{"formula": "bare RuAl(110)", "case": "surface Ru atom (bonded to 6 Al and 4 Ru, and to 2 C and Ru of the adsorbate; 0.2 Å above the adsorbate-free surface's top heavy atom) beside reacted Ru(EtCp)2 (split into C14H17Ru (on Al and Ru) and H (on Ru)), coverage 1.00 per nm²", "xc": "r2SCAN+rVV10", "remark": "other products may be lower", "length of the Ru–Ru bond to the adsorbate [Å]": 3.05}